First-principles data

Formula & Symmetry & Case & Method & Remark & Result \\
\hline
Hf2SnSSe5 & P3m1 & +2.4% axial strain along [11-20] at fixed cross-section & rVV10 & - & energy relative to the unstrained structure 4.892 meV/atom; uniaxial stress (+ tensile, − compressive) 2.466 GPa \\
CsNdS2 & P63/mmc & at p = 3 GPa & DFT-r2SCAN & - & net magnetic moment μ 0.75 μ_B/atom \\
chalcopyrite CuBSe2 & - & +3% axial strain along [110] at fixed cross-section & DFT-r2SCAN & - & average nearest-neighbor distance 2.171 Å; shortest center-to-vertex distance in the Cu coordination polyhedron 2.392 Å; longest Cu bond length in the first coordination shell 2.430 Å \\
La2Sc2AlN5 & R3m & - & DFT-HSE06 & - & average volume per atom 13.3 A^3/atom \\
NaCuZnSnSe4 & I-4 & - & SOGGA & - & heat of formation -0.46 eV per atom \\
Ca2HgZnS4 & R3m & - & r²SCAN+D4 & without LO-TO splitting & maximum zone-center phonon frequency (no LO-TO splitting) 352 cm-1 \\
MgCuZn & Imma & - & DFT-PBEsol & - & resistivity ρ at 300 K 5.1 μΩ-cm \\
HfWMo2Te8 & C2 & - & rVV10 & - & average volume per atom 27.6 A^3/atom \\
BaRuF6 & R-3m & - & DFT-r2SCAN & - & average volume per atom 14.6 A^3/atom \\
MoNi5 & P-62m & - & BEEF-vdW & - & electronic DOS in a window of about ±0.2 eV centered on the Fermi energy 1.223 states/eV per atom \\
Rb2Te5 & C2/m & - & DFT-r2SCAN & - & bulk elastic modulus 15 GPa \\
BaMg5P4 & P-3m1 & +0.75% axial strain in the [1-100] direction & DFT-r2SCAN & - & calculated minimum direct band gap 1.849 eV \\
Y3PdCu2 & P4/mmm & - & HSE12 & without LO-TO splitting & maximum zone-center phonon frequency (no LO-TO splitting) 166 cm-1 \\
Sr2MgZnN & P4/mmm & - & DFT-PBEsol & - & heat of formation -0.35 eV per atom \\
Zr3S3SeTe2 & P31m & - & r²SCAN+D3(BJ)-ATM & - & calculated band-gap energy 0.38 eV \\
LiSc2BiO6 & R3 & at p = 8 GPa & WC & - & calculated minimum direct band gap 2.243 eV \\